compound, space group, case, method, calculated bandgap energy [eV]
monoclinic HfS6Sn2, C2/m, under an applied pressure of 4.5 GPa, HSE06@PBE, 0.89
tetragonal Ag3Rh3Sb2, P4mm, -, DFT (PBEsol), 0.00